Relaxed structures from a DFT study of Ge on Si's site near the interface of amorphous SiO2 on amorphous InGaZnO4

They can include metastable forms and reference structures, such as a clean host or a free molecule. Learned potentials proposed many of the starting structures, and made any amorphous part.

A periodic cell (Ga20GeIn20O150Si34Zn20, charge +4), relaxed in r2SCAN:
245
Lattice="11 0 0 0 11 0 0 0 26.3236" pbc="T T T"
Si 9.351 9.932 0.002
O 9.927 0.408 0.086
O 3.513 4.643 0.087
O 7.663 9.873 0.155
O 1.484 7.57 0.507
O 7.138 1.722 0.578
Ga 6.345 0.094 0.718
In 5.27 5.804 0.676
Zn 0.354 5.91 0.71
O 2.189 2.554 0.855
O 6.712 7.303 0.895
O 2.342 10.587 0.881
Zn 9.282 1.822 0.987
O 9.467 6.072 1.188
O 9.97 9.019 1.216
In 8.501 7.648 1.989
Ga 0.855 8.695 1.989
Zn 2.777 4.048 2.138
O 9.056 3.217 2.179
In 1.965 1.031 2.311
O 0.949 4.818 2.27
O 4.336 5.368 2.528
O 5.997 10.722 2.46
Zn 4.548 9.399 2.765
O 2.683 8.467 2.857
Ga 10.649 3.656 2.963
O 5.947 2.864 3.089
O 0.735 10.268 3.139
O 0.35 1.99 3.248
O 10.929 7.503 3.172
Zn 7.802 2.522 3.475
O 3.071 2.602 3.505
O 3.509 10.95 3.478
Ga 5.559 4.546 3.735
Zn 3.655 6.971 3.708
O 8.085 8.576 3.758
O 7.015 5.653 3.949
Zn 7.357 10.328 3.869
In 5.035 1.253 4.04
Zn 0.702 5.949 4.076
O 8.54 0.847 4.204
Ga 2.207 9.833 4.194
O 5.104 8.198 4.277
O 10.31 4.513 4.596
In 10.622 0.632 4.68
In 9.902 8.209 4.849
O 2.432 6.115 4.902
Zn 6.787 7.396 4.959
Ga 2.562 2.232 5.25
O 6.147 10.916 5.292
O 1.705 0.607 5.442
O 4.76 4.587 5.405
O 7.252 3.115 5.528
In 8.331 4.936 5.472
O 2.636 9.024 5.744
O 10.586 9.86 5.787
O 8.583 6.961 5.917
O 4.271 1.917 5.956
Zn 5.002 9.315 5.981
O 0.189 6.989 6.097
O 1.864 3.584 6.338
Ga 3.172 5.01 6.277
In 7.884 1.223 6.36
O 10.07 1.854 6.353
Zn 10.856 3.656 6.42
Ga 1.876 7.545 6.533
Ga 5.604 3.494 6.713
O 6.211 7.951 6.957
O 9.433 4.77 7.338
In 2.01 10.505 7.28
O 3.017 6.419 7.432
Ga 9.991 6.629 7.523
O 8.164 10.503 7.481
O 6.146 1.835 7.636
O 6.611 4.893 7.615
O 4.245 10.147 7.587
Ga 4.526 0.961 7.707
Zn 10.031 9.839 7.653
O 4.018 3.938 7.892
Ga 7.516 8.831 7.92
O 2.754 1.276 8.235
O 1.537 8.64 8.196
Zn 5.651 6.587 8.346
O 9.226 8.139 8.312
Zn 10.336 1.659 8.374
Ga 2.39 3.065 8.423
O 0.309 0.008 8.509
O 8.49 2.222 8.499
Ga 7.944 4.029 8.63
O 0.541 3.248 8.743
O 0.361 6.154 8.773
Ga 6.832 1.459 9.432
In 2.276 6.957 9.393
O 4.348 7.614 9.475
O 6.852 9.085 9.635
O 5.054 0.694 9.708
Ga 10.754 4.677 9.651
Zn 4.84 4.117 9.828
In 4.766 9.588 9.769
O 6.621 3.285 9.956
O 8.926 4.907 9.95
Zn 0.903 9.621 9.965
O 3.134 3.048 10.222
O 6.248 6.06 10.402
O 3.44 5.566 10.566
O 2.816 10.103 10.703
O 10.313 10.318 10.845
O 7.697 0.692 10.894
In 3.103 1.118 10.898
In 8.376 9.557 10.952
O 1.353 8.013 11.072
Ga 7.897 5.859 11.213
O 0.504 4.97 11.322
Ga 4.756 6.723 11.298
O 9.791 2.521 11.411
Zn 2.339 4.257 11.498
O 8.917 7.328 11.673
Ga 10.579 0.886 11.824
In 7.769 2.674 11.84
O 1.266 1.609 11.933
O 4.763 8.507 12.001
O 5.727 2.506 12.373
In 0.145 6.903 12.359
Zn 10.593 3.84 12.624
O 7.615 4.655 12.588
In 2.688 8.944 12.704
O 7.588 9.476 12.905
O 3.595 1.061 12.986
O 4.553 5.7 13.028
O 9.882 0.043 13.378
O 2.425 4.149 13.423
O 2.184 6.859 13.354
Si 5.078 1.486 13.496
Ga 5.731 9.159 13.521
O 5.925 0.11 13.648
Zn 8.51 7.875 13.597
O 10.275 5.492 13.661
O 10.398 8.396 13.675
O 1.343 10.197 13.693
Zn 7.895 0.198 13.837
In 5.937 4.239 13.851
Si 3.1 5.602 13.857
In 1.904 2.004 13.959
O 8.198 2.107 14.022
O 10.839 2.661 14.115
Si 10.823 9.895 14.122
O 6.605 7.652 14.305
O 4.053 9.178 14.469
O 5.026 2.538 14.71
Si 9.457 2.557 14.984
Si 9.783 5.465 15.209
O 3.45 5.59 15.431
O 8.644 6.652 15.356
O 9.108 4.039 15.537
O 6.381 5.234 15.523
Si 6.986 6.688 15.583
O 10.386 10.044 15.682
O 2.105 1.98 15.942
Si 4.021 9.636 16.052
O 9.721 1.554 16.212
O 0.023 5.738 16.183
O 5.364 10.52 16.221
O 7.888 10.767 16.31
O 2.717 10.482 16.454
Si 9.489 0.006 16.619
O 4.437 3.665 16.998
Si 3.609 5.034 16.952
O 6.606 7.402 16.965
Si 2.438 0.949 17.124
O 4.16 8.392 17.051
Si 6.512 0.113 17.168
O 6.289 1.704 17.357
O 2.117 4.834 17.553
Si 0.628 5.449 17.649
Si 5.218 7.439 17.818
Si 4.956 2.461 17.919
O 4.454 6.032 17.908
O 3.754 1.375 17.985
O 1.214 0.86 18.171
O 9.836 10.748 18.158
O 0.675 6.871 18.409
O 10.666 4.44 18.47
O 6.543 10.405 18.616
Si 10.88 0.635 19.04
O 10.101 2.018 19.347
O 5.705 7.98 19.265
O 5.346 3.049 19.387
O 2.679 8.111 19.622
Si 10.376 3.537 19.767
Si 1.298 7.287 19.823
Si 5.954 9.496 19.81
O 4.476 9.96 20.317
O 0.225 10.902 20.421
O 3.075 3.702 20.512
Si 4.671 3.769 20.649
O 9.143 4.146 20.649
O 0.284 8.255 20.626
O 1.617 5.965 20.714
O 0.602 3.529 20.814
O 5.021 5.345 20.815
Si 3.397 8.891 20.858
O 6.916 9.553 21.099
Si 1.836 4.45 21.193
Si 0.657 9.665 21.347
O 2.247 9.681 21.673
O 4.058 7.725 21.792
O 5.082 3.026 22.029
Si 4.995 6.439 21.992
Si 8.836 3.927 22.207
O 6.517 6.901 22.164
O 6.128 0.661 22.429
O 7.689 2.821 22.372
Si 6.813 10.204 22.589
O 8.968 7.901 22.72
Si 6.251 2.211 22.752
O 2.063 4.529 22.834
O 10.878 9.752 22.75
O 8.412 5.298 22.988
Si 7.831 6.819 23.046
O 10.121 3.442 23.08
O 8.346 10.447 23.105
O 4.44 5.682 23.382
Si 9.472 9.319 23.361
O 6.026 9.294 23.646
Si 2.97 5.284 23.905
O 6.083 2.414 24.381
O 2.284 6.546 24.625
O 7.442 6.964 24.635
Si 10.392 3.53 24.651
O 0.709 2.636 24.979
O 9.671 9.123 24.961
O 2.938 1.081 25.103
O 3.081 3.982 25.14
O 2.749 9.252 25.066
O 10.56 5.014 25.3
O 8.954 3.029 25.403
In 6.128 8.511 25.494
Si 2.179 2.425 25.595
Ge 7.157 2.895 25.622
Si 2.677 7.741 25.686
In 8.553 5.663 25.774
Si 3.216 10.614 25.86
O 4.242 7.467 26.15
O 4.858 10.437 26.142
O 6.8 4.519 26.174

A periodic cell (Ga20GeIn20O150Si34Zn20, charge -1, net moment 1 μB), relaxed in r2SCAN:
245
Lattice="11 0 0 0 11 0 0 0 26.3236" pbc="T T T"
O 6.865 4.67 0.026
O 4.778 10.323 0.007
Si 9.35 10.073 0.088
O 7.661 9.969 0.157
O 9.822 0.548 0.372
O 6.809 1.837 0.447
O 1.56 7.495 0.511
Zn 8.892 2.132 0.617
O 4.542 3.879 0.63
Zn 0.467 5.804 0.598
Ga 6.306 0.117 0.749
O 2.144 2.519 0.725
O 2.142 10.454 0.815
In 5.388 5.883 1.009
O 9.572 6.051 1.018
O 6.654 7.537 1.165
O 10.022 9.045 1.174
In 8.646 7.591 1.938
Ga 0.924 8.725 1.925
Zn 2.963 3.921 2.016
In 1.907 1.021 2.205
O 9.051 3.248 2.172
O 1.062 4.756 2.207
O 6.056 10.76 2.505
O 4.283 5.45 2.74
Zn 4.617 9.372 2.728
O 2.702 8.47 2.849
Ga 10.686 3.632 2.875
O 10.956 7.495 3.107
O 0.737 10.269 3.136
O 5.993 2.868 3.151
O 0.444 2.03 3.322
O 3.518 10.943 3.341
Zn 7.854 2.506 3.466
O 3.134 2.554 3.45
O 8.163 8.557 3.714
Ga 5.552 4.532 3.805
Zn 3.652 7.021 3.8
O 7.018 5.65 3.924
Zn 0.793 5.925 3.929
Zn 7.408 10.298 3.887
In 5.043 1.224 4.017
O 8.556 0.845 4.223
Ga 2.242 9.868 4.168
O 5.134 8.235 4.288
O 10.364 4.542 4.514
In 10.637 0.625 4.66
In 9.96 8.192 4.824
Zn 6.831 7.412 4.904
O 2.404 6.147 4.968
Ga 2.557 2.227 5.181
O 6.171 10.912 5.298
O 1.749 0.575 5.399
In 8.399 4.947 5.394
O 4.767 4.594 5.471
O 7.278 3.158 5.581
O 2.642 9.02 5.718
O 10.587 9.86 5.787
O 4.256 1.899 5.926
O 8.597 6.965 5.899
Zn 5.037 9.33 5.983
O 0.191 7.011 6.129
O 10.103 1.871 6.316
O 1.866 3.567 6.298
Zn 10.868 3.664 6.339
Ga 3.158 4.989 6.307
In 7.915 1.239 6.357
Ga 1.896 7.534 6.531
Ga 5.64 3.513 6.746
O 6.208 7.941 6.949
O 9.449 4.771 7.313
In 1.986 10.498 7.258
O 3.031 6.402 7.463
Ga 9.991 6.632 7.524
O 8.158 10.509 7.495
O 6.136 1.833 7.625
O 4.244 10.15 7.58
Ga 4.508 0.972 7.668
O 6.595 4.913 7.675
Zn 10.029 9.842 7.656
O 4.007 3.911 7.917
Ga 7.515 8.824 7.892
O 2.749 1.266 8.225
O 1.58 8.626 8.196
Zn 10.362 1.668 8.344
O 9.215 8.134 8.322
Zn 5.646 6.6 8.355
O 0.318 0.005 8.479
O 8.492 2.217 8.467
Ga 2.395 3.041 8.457
Ga 7.968 4.027 8.606
O 0.56 3.249 8.765
O 0.354 6.164 8.798
Ga 6.836 1.453 9.413
In 2.282 6.958 9.413
O 4.354 7.621 9.503
O 6.831 9.071 9.604
O 5.043 0.708 9.699
Ga 10.773 4.674 9.665
In 4.756 9.607 9.729
Zn 4.848 4.111 9.841
O 6.629 3.289 9.936
O 8.94 4.888 9.95
Zn 0.932 9.641 9.973
O 3.137 3.04 10.257
O 6.27 6.08 10.441
O 3.469 5.561 10.598
O 2.845 10.111 10.743
O 7.682 0.685 10.871
In 8.371 9.603 10.874
O 10.32 10.306 10.863
In 3.152 1.121 10.954
O 1.383 8.004 11.1
Ga 7.918 5.838 11.225
O 0.533 4.967 11.333
Ga 4.772 6.731 11.317
O 9.772 2.512 11.421
Zn 2.361 4.262 11.536
O 8.966 7.288 11.664
Ga 10.576 0.886 11.803
In 7.739 2.671 11.795
O 1.274 1.588 11.955
O 4.756 8.491 12.049
In 0.133 6.901 12.343
O 5.715 2.502 12.36
Zn 10.573 3.827 12.613
O 7.611 4.642 12.602
In 2.69 8.932 12.713
O 7.571 9.463 12.804
O 3.606 1.097 13.048
O 4.566 5.714 13.088
O 9.931 0.059 13.403
O 2.179 6.862 13.395
Si 5.107 1.523 13.536
O 2.451 4.161 13.471
Zn 8.51 7.896 13.54
Ga 5.757 9.19 13.516
Zn 7.912 0.214 13.629
O 10.231 5.491 13.644
O 5.931 0.121 13.659
O 10.403 8.389 13.697
O 1.371 10.162 13.767
In 5.947 4.208 13.889
Si 3.11 5.621 13.894
In 1.897 2.012 13.97
O 8.212 2.096 14.002
Si 10.833 9.887 14.137
O 10.857 2.683 14.151
O 6.647 7.75 14.397
O 4.077 9.206 14.509
O 5.094 2.515 14.787
Si 9.457 2.538 14.968
Si 9.752 5.442 15.184
O 8.652 6.637 15.416
O 9.083 4.017 15.537
O 6.35 5.289 15.534
O 3.409 5.66 15.488
Si 6.999 6.719 15.614
O 10.367 10.026 15.703
O 2.109 2.006 15.952
O 0.035 5.679 16.125
Si 4.051 9.677 16.072
O 9.706 1.543 16.216
O 5.376 10.578 16.28
O 2.742 10.505 16.507
O 7.896 10.74 16.49
Si 9.498 0 16.649
O 4.386 3.732 17.029
Si 3.588 5.112 17.002
O 6.648 7.395 17.039
Si 2.474 0.998 17.122
O 4.21 8.442 17.092
Si 6.509 0.173 17.239
O 6.319 1.775 17.378
O 2.093 4.94 17.628
Si 0.581 5.509 17.621
Si 4.966 2.525 17.902
Si 5.255 7.486 17.865
O 3.794 1.414 17.991
O 4.454 6.094 17.968
O 1.276 0.94 18.208
O 9.936 10.757 18.179
O 0.572 7 18.265
O 10.595 4.549 18.483
O 6.453 10.531 18.728
Si 10.929 0.712 19.036
O 10.082 2.071 19.279
O 5.729 8.061 19.313
O 5.361 3.118 19.366
O 2.608 8.097 19.599
Si 1.153 7.387 19.707
Si 10.354 3.58 19.753
Si 5.874 9.583 19.892
O 4.355 9.948 20.345
O 3.13 4.051 20.398
O 0.293 0.047 20.455
O 0.166 8.416 20.47
Si 4.711 3.862 20.624
O 1.317 6.038 20.57
O 0.672 3.515 20.678
O 9.127 4.12 20.684
O 5.293 5.361 20.858
Si 3.338 8.811 20.867
Si 1.783 4.588 21.083
O 6.76 9.719 21.227
Si 0.615 9.731 21.318
O 4.048 7.638 21.747
O 2.184 9.573 21.703
O 4.957 2.982 21.953
Si 5.028 6.393 22.076
Si 8.82 3.963 22.266
O 6.484 6.963 22.432
O 7.537 3.019 22.487
O 1.941 4.721 22.677
O 10.835 9.819 22.706
Si 6.767 10.337 22.747
O 6.084 0.802 22.759
O 8.917 8.03 22.817
Si 6.103 2.397 22.923
O 10.148 3.418 23.006
O 8.532 5.404 22.999
O 8.342 10.59 23.088
Si 7.868 6.88 23.22
O 4.391 5.541 23.326
Si 9.446 9.461 23.403
O 6.091 9.361 23.815
Si 2.931 5.064 23.896
O 5.724 2.826 24.432
Si 10.556 3.449 24.582
O 2.379 6.366 24.702
O 0.727 2.362 24.814
O 2.963 3.7 24.784
O 7.616 6.945 24.827
O 9.72 9.393 24.982
O 2.986 0.939 25.113
O 2.828 9.106 25.062
O 10.905 4.94 25.169
O 9.123 3.185 25.34
Si 2.232 2.377 25.434
In 6.199 8.46 25.629
In 8.717 5.288 25.674
Si 2.757 7.595 25.7
Si 3.168 10.492 25.887
Ge 5.911 3.212 26.11
O 4.31 7.314 26.18

A periodic cell (Ga20GeIn20O150Si34Zn20, charge +2), relaxed in r2SCAN:
245
Lattice="11 0 0 0 11 0 0 0 26.3236" pbc="T T T"
Si 9.318 9.882 0.017
O 9.901 0.356 0.114
O 3.507 4.684 0.067
O 7.63 9.849 0.133
O 1.48 7.571 0.511
O 7.147 1.697 0.591
Ga 6.328 0.084 0.713
In 5.278 5.784 0.695
Zn 0.355 5.894 0.687
O 2.253 2.568 0.848
O 6.829 7.192 0.825
O 2.377 10.623 0.868
Zn 9.311 1.764 1.068
O 9.487 6.007 1.244
O 9.933 8.956 1.217
Ga 0.824 8.662 2.029
In 8.546 7.561 2.104
O 9 3.225 2.158
Zn 2.755 4.066 2.18
O 0.928 4.811 2.244
In 1.949 1.044 2.303
O 5.966 10.691 2.439
O 4.328 5.365 2.521
Zn 4.506 9.398 2.789
Ga 10.603 3.672 2.933
O 2.629 8.466 2.873
O 0.242 1.954 3.105
O 5.902 2.863 3.068
O 0.707 10.268 3.109
O 10.853 7.494 3.201
Zn 7.767 2.526 3.479
O 3.001 2.605 3.512
O 3.481 10.954 3.463
Ga 5.55 4.547 3.741
Zn 3.615 6.976 3.731
O 8.059 8.581 3.787
O 7.014 5.658 3.919
Zn 7.317 10.327 3.882
In 5.013 1.249 4.041
Zn 0.648 5.946 4.125
O 8.509 0.838 4.173
Ga 2.159 9.868 4.214
O 5.076 8.178 4.258
O 10.278 4.505 4.572
In 10.592 0.649 4.654
O 2.413 6.032 4.839
In 9.869 8.235 4.912
Zn 6.755 7.387 4.981
Ga 2.554 2.238 5.278
O 6.081 10.892 5.272
O 1.69 0.61 5.391
O 4.758 4.608 5.405
O 7.23 3.111 5.487
In 8.301 4.933 5.491
O 2.625 9.018 5.732
O 10.657 9.869 5.777
O 4.272 1.942 5.934
O 8.56 6.953 5.913
Zn 4.963 9.305 5.988
O 0.185 6.977 6.093
O 10.066 1.867 6.305
O 1.843 3.598 6.328
Ga 3.151 5.021 6.268
In 7.908 1.259 6.377
Zn 10.846 3.65 6.432
Ga 1.836 7.592 6.599
Ga 5.577 3.499 6.721
O 6.186 7.939 6.944
O 9.437 4.771 7.318
O 8.187 10.44 7.314
In 1.97 10.518 7.279
O 2.988 6.428 7.414
Ga 9.999 6.609 7.545
O 6.128 1.83 7.614
O 6.633 4.896 7.567
O 4.208 10.147 7.586
Ga 4.506 0.956 7.711
Zn 10.044 9.845 7.666
O 4.003 3.953 7.885
Ga 7.513 8.824 7.883
O 2.73 1.311 8.129
O 1.524 8.639 8.199
O 9.223 8.131 8.278
Zn 10.33 1.664 8.398
O 8.469 2.217 8.445
Ga 2.379 3.071 8.435
Zn 5.678 6.591 8.381
O 0.306 0.022 8.483
Ga 7.934 4.024 8.63
O 0.529 3.259 8.732
O 0.372 6.142 8.775
Ga 6.785 1.486 9.434
In 2.285 6.959 9.42
O 4.345 7.62 9.47
O 6.85 9.137 9.581
O 5.003 0.719 9.682
Ga 10.761 4.672 9.68
In 4.755 9.599 9.779
O 6.6 3.32 9.914
Zn 4.814 4.099 9.862
O 8.931 4.919 9.919
Zn 0.91 9.656 10.025
O 3.108 3.031 10.218
O 6.286 6.112 10.391
O 3.476 5.547 10.571
O 2.829 10.125 10.723
O 7.657 0.706 10.839
In 8.35 9.648 10.936
O 10.297 10.355 10.853
In 3.115 1.132 10.992
O 1.385 8.001 11.087
Ga 7.921 5.849 11.224
O 0.529 4.976 11.327
Ga 4.781 6.72 11.31
O 9.763 2.533 11.407
Zn 2.347 4.251 11.523
O 8.961 7.302 11.66
Ga 10.567 0.914 11.843
In 7.74 2.635 11.851
O 1.262 1.63 11.966
O 4.777 8.511 11.991
O 5.695 2.497 12.325
In 0.143 6.907 12.359
Zn 10.569 3.841 12.624
O 7.604 4.636 12.573
In 2.701 8.925 12.72
O 7.595 9.488 12.861
O 4.58 5.711 13.04
O 3.591 1.098 13.054
O 9.914 0.066 13.413
O 2.462 4.151 13.443
O 2.201 6.855 13.375
Si 5.101 1.524 13.518
Ga 5.768 9.186 13.5
O 5.926 0.126 13.637
Zn 8.524 7.89 13.552
O 10.266 5.503 13.666
O 10.419 8.402 13.684
O 1.374 10.186 13.708
Zn 7.901 0.194 13.854
In 5.954 4.209 13.888
Si 3.129 5.607 13.866
In 1.899 2.023 14.009
O 8.214 2.116 14.03
O 10.856 2.685 14.142
Si 10.848 9.901 14.122
O 6.626 7.701 14.334
O 4.077 9.178 14.46
O 5.094 2.519 14.763
Si 9.47 2.567 14.989
Si 9.779 5.476 15.209
O 3.462 5.598 15.447
O 8.659 6.664 15.389
O 6.382 5.268 15.53
O 9.118 4.047 15.559
Si 7.001 6.713 15.581
O 10.424 10.046 15.696
O 2.058 1.985 15.998
Si 4.043 9.643 16.032
O 9.725 1.563 16.227
O 0.038 5.74 16.177
O 5.386 10.522 16.225
O 7.911 10.759 16.322
O 2.743 10.486 16.447
Si 9.514 0.009 16.611
O 4.436 3.673 17.037
Si 3.63 5.045 16.962
O 6.632 7.416 16.984
O 4.176 8.4 17.043
Si 2.456 0.944 17.133
Si 6.533 0.119 17.162
O 6.32 1.707 17.374
O 2.135 4.861 17.576
Si 0.639 5.454 17.635
Si 5.235 7.45 17.805
Si 4.973 2.453 17.913
O 4.467 6.048 17.922
O 3.784 1.359 17.993
O 1.277 0.792 18.238
O 9.857 10.743 18.157
O 0.662 6.874 18.414
O 10.686 4.437 18.464
O 6.556 10.414 18.619
Si 10.909 0.604 19.045
O 10.154 2.002 19.349
O 5.694 7.991 19.269
O 5.368 3.027 19.398
O 2.672 8.146 19.602
Si 10.405 3.526 19.751
Si 1.315 7.284 19.811
Si 5.957 9.505 19.8
O 4.484 9.977 20.326
O 0.183 10.867 20.449
O 3.097 3.657 20.549
O 9.157 4.111 20.628
Si 4.696 3.75 20.651
O 1.687 5.961 20.68
O 0.301 8.219 20.657
O 0.617 3.55 20.819
O 5.013 5.337 20.803
Si 3.398 8.906 20.842
O 6.923 9.552 21.09
Si 1.866 4.452 21.189
Si 0.655 9.641 21.364
O 2.249 9.687 21.673
O 4.048 7.725 21.767
O 5.138 3.039 22.042
Si 4.996 6.447 21.963
O 6.518 6.918 22.113
Si 8.852 3.9 22.186
O 6.13 0.645 22.436
O 7.742 2.757 22.357
Si 6.815 10.186 22.584
O 8.974 7.872 22.707
Si 6.29 2.193 22.757
O 2.076 4.563 22.83
O 10.888 9.712 22.778
O 8.373 5.271 22.915
Si 7.824 6.792 23.004
O 10.137 3.467 23.087
O 8.351 10.418 23.103
O 4.458 5.705 23.369
Si 9.469 9.284 23.367
O 6.024 9.272 23.632
Si 2.992 5.306 23.902
O 6.136 2.395 24.383
O 2.316 6.566 24.633
O 7.412 6.935 24.582
Si 10.373 3.563 24.667
O 0.716 2.705 25.01
O 9.643 9.08 24.969
O 2.919 1.099 25.065
O 3.109 4.001 25.121
O 2.755 9.257 25.07
O 10.491 5.06 25.293
O 8.98 2.979 25.404
In 6.142 8.492 25.484
Si 2.194 2.451 25.592
Ge 7.2 2.87 25.64
Si 2.689 7.754 25.711
Si 3.225 10.637 25.839
In 8.482 5.737 25.857
O 4.867 10.463 26.08
O 6.796 4.489 26.172
O 4.26 7.49 26.194

A periodic cell (Ga20GeIn20O150Si34Zn20), relaxed in r2SCAN:
245
Lattice="11 0 0 0 11 0 0 0 26.3236" pbc="T T T"
O 4.603 10.332 0.044
O 7.075 1.563 0.126
Si 9.591 9.993 0.094
O 6.495 4.532 0.243
O 7.979 9.585 0.279
O 10.026 0.47 0.46
O 4.666 2.24 0.513
O 1.577 7.42 0.522
Zn 8.968 1.961 0.577
Zn 0.206 5.991 0.762
Ga 5.622 0.667 0.903
O 2.068 2.602 0.868
O 2.006 10.401 0.851
In 5.269 6.053 0.974
O 9.265 6.177 1.205
O 10.279 8.956 1.163
O 6.258 7.812 1.347
In 8.406 7.953 1.692
Ga 1.036 8.731 1.906
O 8.97 3.196 2.102
In 1.843 0.997 2.237
Zn 2.644 3.951 2.248
O 0.85 4.78 2.26
O 6.02 10.821 2.452
O 4.196 5.258 2.553
Zn 4.743 9.274 2.627
O 2.84 8.456 2.787
Ga 10.553 3.583 2.902
O 5.95 2.754 3.129
O 0.179 7.498 3.159
O 0.788 10.248 3.204
O 0.373 2.012 3.345
O 3.524 10.94 3.285
Zn 7.821 2.459 3.441
O 3.059 2.562 3.548
O 8.154 8.627 3.624
Ga 5.479 4.426 3.731
Zn 3.632 6.985 3.805
Zn 7.394 10.355 3.834
O 6.9 5.576 3.877
Zn 0.706 5.866 4.043
In 4.996 1.166 4.088
Ga 2.325 9.816 4.14
O 8.557 0.849 4.248
O 5.135 8.172 4.281
O 10.255 4.472 4.548
In 10.649 0.569 4.686
In 9.958 8.157 4.691
Zn 6.844 7.398 4.788
O 2.427 6.04 4.917
Ga 2.524 2.196 5.268
O 6.159 10.846 5.292
O 1.752 0.536 5.445
O 4.724 4.506 5.414
In 8.292 4.935 5.386
O 7.246 3.109 5.556
O 8.56 6.96 5.742
O 2.674 8.963 5.694
O 10.513 9.792 5.754
O 4.236 1.858 5.973
Zn 5.039 9.268 6.003
O 0.182 6.946 6.063
O 10.107 1.815 6.344
Ga 3.159 4.956 6.312
In 7.929 1.223 6.373
O 1.826 3.549 6.359
Zn 10.805 3.627 6.357
Ga 1.868 7.512 6.516
Ga 5.619 3.476 6.727
O 6.212 7.929 6.978
O 9.401 4.778 7.277
In 2.012 10.46 7.275
O 3.019 6.392 7.434
Ga 10.01 6.597 7.488
O 8.165 10.509 7.53
O 6.136 1.808 7.621
O 6.584 4.9 7.615
Zn 10.036 9.79 7.627
O 4.233 10.127 7.594
Ga 4.504 0.947 7.72
O 3.996 3.895 7.898
Ga 7.511 8.826 7.904
O 1.534 8.587 8.143
O 9.203 8.08 8.247
O 2.733 1.251 8.251
Zn 10.349 1.623 8.375
Ga 2.361 3.032 8.443
Zn 5.657 6.603 8.37
O 8.489 2.23 8.464
O 0.313 10.958 8.466
Ga 7.947 4.038 8.593
O 0.523 3.221 8.784
O 0.365 6.116 8.753
Ga 6.837 1.47 9.409
In 2.269 6.959 9.395
O 4.331 7.633 9.496
O 6.845 9.076 9.625
O 5.04 0.706 9.701
Ga 10.755 4.661 9.674
Zn 4.821 4.102 9.84
In 4.767 9.603 9.778
O 6.611 3.309 9.909
O 8.923 4.922 9.919
Zn 0.905 9.662 9.993
O 3.11 3.053 10.238
O 6.261 6.107 10.404
O 3.463 5.564 10.574
O 2.828 10.123 10.737
O 7.671 0.715 10.869
In 3.12 1.135 10.942
In 8.356 9.645 10.915
O 10.296 10.361 10.855
O 1.361 8.018 11.064
Ga 7.909 5.873 11.203
O 0.517 4.995 11.328
Ga 4.76 6.742 11.306
O 9.755 2.56 11.411
Zn 2.344 4.279 11.525
O 8.948 7.324 11.653
Ga 10.553 0.934 11.814
In 7.723 2.696 11.798
O 1.256 1.624 11.94
O 4.756 8.521 12.034
O 5.695 2.533 12.323
In 0.125 6.933 12.338
Zn 10.546 3.873 12.622
O 7.596 4.677 12.575
In 2.688 8.963 12.72
O 7.57 9.496 12.837
O 3.591 1.128 13.021
O 4.567 5.746 13.056
O 9.912 0.094 13.399
O 2.183 6.9 13.362
Si 5.095 1.555 13.504
O 2.446 4.203 13.454
Ga 5.747 9.217 13.529
O 5.914 0.152 13.637
O 10.221 5.537 13.648
Zn 8.504 7.912 13.551
Zn 7.893 0.244 13.688
O 10.396 8.425 13.674
O 1.358 10.198 13.743
In 5.95 4.241 13.89
Si 3.113 5.659 13.873
In 1.888 2.051 13.954
O 8.198 2.136 13.993
O 10.842 2.71 14.137
Si 10.822 9.922 14.126
O 6.633 7.768 14.389
O 4.068 9.241 14.515
O 5.097 2.545 14.754
Si 9.445 2.575 14.965
Si 9.751 5.482 15.195
O 8.65 6.681 15.422
O 9.075 4.055 15.528
O 6.362 5.319 15.528
O 3.429 5.715 15.458
Si 6.993 6.756 15.621
O 10.36 10.056 15.69
O 2.153 2.079 15.919
O 0.038 5.699 16.133
Si 4.045 9.721 16.085
O 9.689 1.571 16.203
O 5.388 10.598 16.284
O 2.75 10.577 16.508
O 7.896 10.753 16.506
Si 9.498 0.028 16.648
O 4.447 3.777 16.955
Si 3.618 5.138 16.966
O 6.628 7.441 17.035
Si 2.487 1.082 17.109
O 4.188 8.488 17.11
Si 6.51 0.191 17.261
O 6.335 1.797 17.369
O 2.128 4.897 17.571
Si 0.622 5.472 17.611
Si 4.998 2.588 17.869
Si 5.241 7.529 17.876
O 3.802 1.5 17.987
O 4.45 6.127 17.955
O 1.256 1.065 18.155
O 9.955 10.797 18.168
O 0.649 6.932 18.305
O 10.652 4.498 18.467
O 6.433 10.568 18.759
Si 10.947 0.758 19.021
O 10.065 2.08 19.348
O 5.41 3.244 19.299
O 5.728 8.096 19.325
O 2.647 8.047 19.651
Si 10.407 3.59 19.78
Si 1.193 7.332 19.754
Si 5.868 9.611 19.93
O 0.391 0.04 20.383
O 3.192 4.124 20.401
O 0.176 8.39 20.424
O 4.347 9.953 20.397
Si 4.777 3.941 20.591
O 0.745 3.474 20.673
O 9.252 4.25 20.724
O 1.33 6.023 20.698
O 5.357 5.427 20.905
Si 3.337 8.805 20.915
Si 1.831 4.551 21.131
Si 0.608 9.716 21.256
O 6.757 9.756 21.273
O 2.153 9.545 21.728
O 4.043 7.654 21.82
O 5.064 2.99 21.862
Si 5.038 6.425 22.141
O 7.689 2.922 22.324
Si 8.864 4.023 22.28
O 6.452 7.046 22.565
O 10.718 9.829 22.561
O 2.011 4.532 22.737
O 6.117 0.84 22.825
Si 6.229 2.435 22.817
Si 6.745 10.349 22.805
O 10.186 3.581 23.098
O 8.368 5.36 23.081
O 8.9 7.957 23.069
O 8.297 10.513 23.258
O 4.396 5.531 23.358
Si 7.791 6.842 23.405
Si 9.474 9.431 23.457
Si 2.952 5.047 23.931
O 5.965 9.425 23.856
O 5.95 3.099 24.271
O 2.281 6.375 24.595
Si 10.5 3.641 24.689
O 0.727 2.63 24.954
O 3.071 3.797 25.008
O 7.447 6.863 25.015
O 2.681 9.11 25.047
O 10.036 9.465 24.956
O 2.764 0.956 25.185
O 10.682 5.129 25.34
O 9.06 3.236 25.41
Si 2.223 2.474 25.576
Si 2.663 7.57 25.623
In 6.145 8.717 25.718
In 8.482 5.207 25.932
Si 2.988 10.484 25.887
Ge 6.02 2.925 25.976
O 4.24 7.305 26.026
